DFT (PBEsol) predicts that Cd2SnGeO6 [R3] has a unit cell dimension a of 5.405 Å, a c of 13.45 Å, a mass density of 7.500 g/cm³ and an average nearest-neighbor distance of 1.986 Å.
DFT (r2SCAN) predicts that HgPb4Pd [#97] (-1% [001] uniaxial strain) has a unit cell dimension a of 7.471 Å, a c of 5.668 Å, a mass density of 11.92 g/cm³, an average nearest-neighbor distance of 3.043 Å, a shortest Pd–neighbor distance in the first coordination shell of 2.834 Å and a longest center-to-vertex distance in the Pd coordination polyhedron of 3.148 Å.
MACE-MPA-0 (machine-learned potential) predicts that Cs3Cl2I [P-6m2] has an incompressibility of 12 GPa.
r2SCAN+rVV10 predicts that MgPb2S2Se [#164] (biaxial ε∥ = +2%, (0001) plane) has a cell volume per atom of 24.7 A^3/atom.
rev-vdW-DF2 gives ordered MoS1.25Se0.75 [#156] (biaxial ε∥ = -1%, (0001) plane) (remark: doubtful) a conduction-band effective mass of 0.71 m0.
GFN1-xTB (tight binding) predicts that cobalt monosilicide [#225] has a cell volume per atom of 13.0 A^3/atom.
DFT (PBEsol) predicts that gallium monoarsenide (constrained to the GaP lattice) has a hole effective mass (harmonic mean over directions) of 0.143 m0. In experiments on unstrained GaAs (zincblende, F-43m), the hole mass is 0.48 m_e (298 K).
WC predicts that ordered Ta0.5Nb0.5Si [#166] (at 8 GPa) has a D(E) averaged from about 0.2 eV below to about 0.2 eV above EF of 0.620 states/eV per atom and a mean Fermi velocity ⟨vF⟩ of 5.139 10⁵ m/s.
DFT (PBE) gives Ge2NiPd [#31] (biaxial ε∥ = +3.6%, (001) plane) a D(E) averaged from about 0.2 eV below to about 0.2 eV above EF of 0.307 states/eV per atom, an E_strained − E_unstrained of 18.46 meV/atom and a mean in-plane normal stress in the tension-positive convention of 4.995 GPa.
PET-MAD-S 1.6 (machine-learned potential) gives InGaAsSb [R3m] a cell volume per atom of 28.6 A^3/atom.
DFT (PBEsol) predicts that SiW2 [#140] has a cell volume per atom of 14.3 A^3/atom.
DFT (PBE) gives L12 AgAu3 [#221] (biaxial ε∥ = +1.5%, (001) plane) a D(E) averaged from about 0.2 eV below to about 0.2 eV above EF of 0.254 states/eV per atom and a mean Fermi velocity ⟨vF⟩ of 10.18 10⁵ m/s.
DFT (PBE) gives Cu2Ge2Sr [#139] a D(E) averaged from about 0.2 eV below to about 0.2 eV above EF of 0.323 states/eV per atom.
r2SCAN+D3(BJ) gives CdSSe4 [Pmn21] (+1.6% uniaxial strain along [100], other dimensions held) a hole effective mass (harmonic mean over directions) of 0.548 m0, an E_strained − E_unstrained of 1.220 meV/atom and a uniaxial stress (tension positive) of 0.893 GPa.
DFT (PBE) predicts that CrN4Ti2W [#164] (remark: not the ground state) has a D(E) averaged from about 0.2 eV below to about 0.2 eV above EF of 0.440 states/eV per atom and a largest local magnetic moment (spin contribution) of 1.848 Bohr magnetons.
CHGNet 0.3.0 (machine-learned potential) gives cadmium metastannate [#155] (biaxial ε∥ = +0.8%, (11-20) plane) an E_strained − E_unstrained of 0.636 meV/atom and a mean in-plane normal stress in the tension-positive convention of 0.989 GPa.